At the r2SCAN molecular dynamics level, the recoil ejection of HfF5 from the surface of rearranged form of fluorinated monoclinic HfO2(-111), with F, then modified (O replaced by 2 F: 1.5 per nm²) (E_kick = 13.84 eV away from the surface along its normal, on HfF5 as a whole incl. bridging ligands, single run, 2 Hf-O, 1 Hf-F and 5 F-Hf anchoring bonds, Hf 3.77 Å below the topmost atom, 1.31 nm² cell, 0 K, fragment tracked as kicked atoms with attached ligands, dissociated ones removed) (remark: may be off, as the trajectory didn't conserve energy well) shows a restoring force on the departing fragment at 16.65 fs of 5.89 eV/Å, a restoring force on the departing fragment at 36.7 fs of 6.16 eV/Å, a restoring force on the departing fragment at 59.79 fs of 5.55 eV/Å, a restoring force on the departing fragment at 86.22 fs of 1.01 eV/Å, a restoring force on the departing fragment at 116.65 fs of 1.16 eV/Å and a restoring force on the departing fragment at 142.63 fs of 1.83 eV/Å.